DFT results

Calculations on a (001)-oriented surface of TaNiB [Cmcm] (9.1 Å thin film) with WC (remark: doubtful: it includes the strain energy of another functional's geometry) yield a surface energy of 3.43 J/m2.
With BEEF-vdW, we obtain for a (11-20)-oriented surface of Ba2Pt6GaAs [R-3m] (10.0 Å thin film) (remark: doubtful: it includes the strain energy of another functional's geometry) a surface energy of 0.87 J/m2.
Calculations on the (001) surface of Rb2SbF5 [Cmcm] (16.9 Å film) with HSE yield a surface energy of 0.23 J/m2.
With PET-OMAD-S (machine-learned potential), we obtain for a (100)-oriented surface of NaAlSi [P4/nmm] (10.3 Å thin film) a surface energy of 0.71 J/m2.
With PBEsol+SOC, we obtain for a (100)-oriented surface of CePd2Si2 [I4/mmm] (8.3 Å thin film) a surface energy of 1.71 J/m2.
Calculations on the (110) surface of Ta2W [Cmcm] (9.4 Å film) with mBEEF (remark: doubtful: it includes the strain energy of another functional's geometry) yield a surface energy of 3.21 J/m2.
Calculations on a (11-20)-oriented surface of Y2ZnGa3 [P3m1] (8.7 Å thin film) with GGA-PBEsol yield a surface energy of 1.38 J/m2.
Calculations on the (100) surface of Ta6Ru5Rh [C2/m] (6.2 Å film) with GGA-PBEsol yield a surface energy of 3.03 J/m2.
With PET-OMat-S (machine-learned potential), we obtain for the (100) surface of NbPtPd4 [Cmmm] (3.9 Å film) a surface energy of 1.76 J/m2.
With GGA-PBEsol, we obtain for the (10-10) surface of Sc6FeSe2 [P-62m] (6.3 Å film) a surface energy of 0.91 J/m2.
Calculations on a (100)-oriented surface of Ca2MgPd2 [Immm] (8.6 Å thin film) with vdW-DF-cx (remark: doubtful: it includes the strain energy of another functional's geometry) yield a surface energy of 1.14 J/m2.
With GGA-PBEsol, we obtain for a (11-20)-oriented surface of LiTaO2 [P63/mmc] (4.3 Å thin film) a surface energy of 2.41 J/m2.